Q: What does r2SCAN give for the (001) surface plane of monoclinic vanadium oxide (VO2) (C2, no. 5)?
A: The WF is 5.08 eV.
Measurements on VO2 (P21/c) find a work function of 4.81 eV.

Task: estimate the r2SCAN+rVV10 result for the (0001) surface plane of rhombohedral Bi3Te2Se2 (R-3m, no. 166).
Answer: WF 4.32 eV

Q: What does r2SCAN give for the (312) surface plane of tetragonal Mo2Be intermetallic (I4/mcm, no. 140)?
A: The WF is 4.51 eV.

Task: estimate the r2SCAN result for the (101) surface plane of tetragonal Ti4Ga5 intermetallic (I4/mmm, no. 139).
Answer: WF 4.20 eV

Q: What does r2SCAN+rVV10 give for the (001) surface plane of orthorhombic SrRhBi2 intermetallic (Cmcm, no. 63)?
A: The WF is 3.91 eV.

Q: What does r2SCAN give for the (103) surface plane of orthorhombic scandium iron silicide (ScFe3Si2) (Pmmn, no. 59)?
A: The WF is 3.95 eV.

Task: estimate the PBEsol result for the (110) surface plane of orthorhombic WPd2 intermetallic (Immm, no. 71).
Answer: WF 5.13 eV

Task: estimate the r2SCAN result for the (103) surface plane of tetragonal dysprosium rhodium silicide (DyRh2Si2) (P4/nmm, no. 129).
Answer: WF 4.21 eV

Task: estimate the r2SCAN+rVV10 result for the (001) surface of NdScSi (I4/mmm).
Answer: WF 2.61 eV

Task: estimate the r2SCAN result for the (001) surface plane of monoclinic scandium zinc silicide (Sc2ZnSi2) (C2/m, no. 12).
Answer: WF 4.72 eV

Q: What does r2SCAN+rVV10 give for the (20-1) surface plane of monoclinic Na7Cd5 intermetallic (C2/m, no. 12)?
A: The WF is 2.61 eV.

Task: estimate the r2SCAN result for the (301) surface plane of tetragonal NdMg4Ga2 intermetallic (P4_2/mnm, no. 136).
Answer: WF 3.55 eV

Q: What does r2SCAN+rVV10 give for the (101) surface plane of tetragonal TiZnAl2 intermetallic (P4/mmm, no. 123)?
A: The WF is 4.15 eV.

Q: What does r2SCAN give for the (021) surface plane of orthorhombic lithium lutetium germanide (LiLu4Ge4) (Pnma, no. 62)?
A: The WF is 3.59 eV.

Q: What does r2SCAN give for the (100) surface plane of tetragonal niobium silicide (Nb5Si4) (P4_12_12, no. 92)?
A: The WF is 4.35 eV.

Q: What does r2SCAN give for the (0001) surface plane of hexagonal CrRu3 intermetallic (P6_3/mmc, no. 194)?
A: The WF is 4.64 eV.

Q: What does r2SCAN give for the (01-13) surface plane of trigonal zirconium titanium nitride (ZrTi2N2) (P-3m1, no. 164)?
A: The WF is 3.09 eV.

Q: What does r2SCAN give for the (010) surface plane of orthorhombic rhodium copper boride (RhCuB) (Fdd2, no. 43)?
A: The WF is 5.14 eV.

Q: What does r2SCAN give for the (111) surface of Hf5Ge3 (I4/mcm)?
A: The WF is 4.10 eV.

Task: estimate the r2SCAN result for the (110) surface plane of tetragonal MnFe5Al6 intermetallic (P4/mmm, no. 123).
Answer: WF 4.51 eV

Q: What does r2SCAN give for the (11-1) surface of Ni3Sn4 (C2/m) (no spin)?
A: The WF is 4.42 eV.

Q: What does r2SCAN give for the (331) surface of TiMoTc2 (Fm-3m)?
A: The WF is 4.18 eV.

Task: estimate the r2SCAN+rVV10 result for the (101) surface plane of orthorhombic zirconium manganese silicide (ZrMnSi) (Pnma, no. 62).
Answer: WF 3.66 eV

Q: What does r2SCAN+rVV10 give for the (010) surface plane of monoclinic Sc5AsSe5 (C2/m, no. 12)?
A: The WF is 3.60 eV.

Task: estimate the r2SCAN result for the (105) surface plane of tetragonal gadolinium cobalt germanide (GdCo2Ge2) (I4/mmm, no. 139).
Answer: WF 3.88 eV

Q: What does r2SCAN give for the (001) surface plane of monoclinic praseodymium nickel carbide (Pr4Ni3C5) (C2/m, no. 12) (spin-unpolarized)?
A: The WF is 2.01 eV.

Q: What does r2SCAN give for the (111) surface of antiperovskite Mn3InN (Pm-3m)?
A: The WF is 4.52 eV.

Task: estimate the r2SCAN+rVV10 result for the (310) surface of HfZn (Pm-3m).
Answer: WF 4.04 eV

Task: estimate the r2SCAN+rVV10 result for the (001) surface plane of monoclinic Ta6Nb3Te2S3 (P2_1/m, no. 11).
Answer: WF 3.72 eV

Q: What does r2SCAN give for the (110) surface of Sc2S (P4/nmm)?
A: The WF is 3.12 eV.

Task: estimate the r2SCAN result for the (11-2) surface of La2RhAu (P21/m).
Answer: WF 2.96 eV

Task: estimate the r2SCAN result for the (001) surface plane of orthorhombic calcium zinc oxide (Ca3ZnO) (Imma, no. 74).
Answer: WF 2.63 eV